Within PBEsol, the Pdᵢ defect in baddeleyite-type hafnium dioxide (in the lowest form on its migration path) (remark: not checked against measurements) is found to have a lowest principal value of the force dipole tensor at defect charge q = 0 (positive when it dilates the crystal) of 8.1 eV, an intermediate eigenvalue of the elastic dipole tensor in charge state 0 (positive for lattice expansion) of 11.9 eV and a P_1 in the 0 charge state (elastic dipole principal values ordered P_1 ≥ P_2 ≥ P_3, positive for dilatation of the crystal) of 16.6 eV.
An As(Si)-O(C) pair in 4H-carborundum (in its lowest form at each charge) was studied in r2SCAN (remark: not checked against measurements), where its lowest of the three principal elastic dipole components, charge +2, Fermi level pinned to the VBM (positive = lattice dilation) equals -5.7 eV, its middle eigenvalue of the elastic dipole tensor, charge state +2, E_F at the valence band maximum (positive for lattice expansion) equals 3.7 eV and its largest eigenvalue of the defect force-dipole tensor at charge +2, with the Fermi level at the valence band edge (positive when the defect expands the lattice) equals 17.4 eV.